Calculated properties

Calculations on CaYNi₂As₂ in No. 164 with PET-OMat-S (machine-learned potential) yield a bulk modulus of 86 GPa.
With MACE-MPA-0 (machine-learned potential), we obtain for the neutral Va_S defect in YAlO₂S in No. 99 (supercell size: 40 atoms, reference: pure elements) a formation energy of 4.40 eV.